Computed values

Y3Sc7 in #12 by PET-MAD-S 1.6 (machine-learned potential) → bulk modulus B 45 GPa
VCr8 in #139 by MACE-MPA-0 (machine-learned potential) → bulk modulus B 228 GPa
LN-type ZnTiO3 by DFT-PBEsol → bulk modulus B 195 GPa
WPd2Ag in #123 by EAM (force field) → bulk modulus B 127 GPa
V3Mo8 in #12 by DFT-PBEsol → bulk modulus B 261 GPa
AgAu7CuSn2 in #8 by PET-OMat-S (machine-learned potential) → bulk modulus B 93 GPa
Ba2Ag2Zn4GaPb in #5 by PET-MAD-S 1.6 (machine-learned potential) → bulk modulus B 44 GPa
ErScP2O8 in #119 by MACE-MPA-0 (machine-learned potential) → bulk modulus B 140 GPa
Fe2Co3PdPt in #8 by PET-OMat-S (machine-learned potential) → bulk modulus B 138 GPa
Au6CuIn2 in #136 by DFT-PBEsol → bulk modulus B 140 GPa
Y3Ru2Ni in P4/mmm by PET-OMat-S (machine-learned potential) → bulk modulus B 98 GPa
IrRh2Ni5 in #139 by MACE-MPA-0 (machine-learned potential) → bulk modulus B 235 GPa
Cu2HgSiSe2Te2 in Fmm2 by PET-OMat-S (machine-learned potential) → bulk modulus B 51 GPa
FeCo2Pt in #123 by DFT-PBEsol → bulk modulus B 227 GPa
Hf4NiGe in #97 by DFT-PBEsol → bulk modulus B 138 GPa
MgHg2Se3 in #8 by DFT-PBEsol → bulk modulus B 50 GPa
Sc5Ru in P-1 by DFT-r2SCAN → bulk modulus B 67 GPa
AgGaSe2O8 in C2/m by DFT-r2SCAN → bulk modulus B 51 GPa
ordered Zr0.25Ti0.75FeH in #42 by DFT-PBEsol → bulk modulus B 192 GPa
ordered Cd0.4Hg0.4Zn0.2Se in #8 by Stillinger-Weber (force field) → bulk modulus B 55 GPa
Ti5CN4 in I4/mmm by DFT-PBEsol → bulk modulus B 295 GPa
Cs2GeF2Cl4 in #139 by PET-MAD-S 1.6 (machine-learned potential) → bulk modulus B 12 GPa
Zn4CuAg3 in #166 by SevenNet-0 (machine-learned potential) → bulk modulus B 88 GPa
MgAgO2 in Cmmm by DFT-PBEsol → bulk modulus B 135 GPa